Computed values

Task: estimate the r²SCAN+D3(BJ) result for Fr2TlAlF6 (Fm-3m).
Answer: conduction-band effective mass 1.06 mₑ

Q: What does vdW-DF2 give for CuSnBiTe3 (No. 11)?
A: The D(E) averaged from about 0.4 eV below to about 0.4 eV above EF is 0.252 states/eV per atom.

Task: estimate the HSE06 result for Rb2RuI6 (No. 225).
Answer: net spin moment 0.22 Bohr magnetons per atom

Q: What does HSE06 give for the (100) surface of VAlO3 (P21/m) (9.8 Å film) (remark: not the ground state)?
A: The ionisation energy is 6.13 eV.

Q: What does WC give for BaSrLaTaO6 (No. 8) (remark: doubtful)?
A: The harmonic mean of the directional hole effective masses is 3.089 mₑ.

Task: estimate the vdW-DF3-opt2 result for a slab model of the (010) surface of BeZnS2 (about 7 Å thick ({110} on the underlying cubic axes)).
Answer: calculated min. direct gap 3.303 eV

Task: estimate the HSE06 result for Ba7SrS8 (P-6m2).
Answer: formation enthalpy -2.22 eV per atom

Task: estimate the r²SCAN result for the (10-10) facet of Mg3Pd2Ag3 (No. 189) (12.6 Å film).
Answer: D(E) averaged from about 0.2 eV below to about 0.2 eV above EF 0.306 states/eV per atom

Q: What does HSE06 give for the (010) facet of K2AuCoO4 (No. 38) (6.6 Å film)?
A: The calculated energy gap is 2.84 eV.

Q: What does HSE06 give for the (11-20) facet of RbHS (No. 160) (12.9 Å film)?
A: The calculated energy gap is 3.90 eV.

Q: What does r²SCAN+SOC give for the (110) surface of TaIr (P4/mmm) (10.1 Å film)?
A: The surface energy γ is 3.19 J/m2.

Q: What does r²SCAN give for a V_Nb^{0} center (site 4 of 5) in Nb11Mo (No. 12) (36-atom cell)?
A: The maximum atomic displacement in the host lattice is 0.234 angstrom.

Task: estimate the r²SCAN result for a Cu_Mn center in MnFe3Co3Pt (No. 99) (1 in 4) (remark: not the ground state).
Answer: D(E) averaged from about 0.4 eV below to about 0.4 eV above EF 0.798 states/eV per atom, spin polarization near EF -61.20 %, net spin magnetic moment per cell 66.17 μ_B and maximum site-projected spin moment 3.501 μ_B

Task: estimate the PBEsol result for the (010) facet of CdHg2Te3 (No. 9) (6.9 Å film).
Answer: surface energy γ 0.24 J/m2

Task: estimate the PBEsol result for Sr11LuO24 (No. 38).
Answer: unit-cell edge length a 9.610 angstrom, cell parameter along the b axis 15.58 angstrom and c-axis lattice parameter 8.020 angstrom

Task: estimate the r²SCAN+rVV10 result for a Cr_Zn center (site 1 of 2) in 4H-ZnS (1 in 16).
Answer: net spin magnetic moment per cell 4 μ_B and maximum site-projected spin moment 3.456 μ_B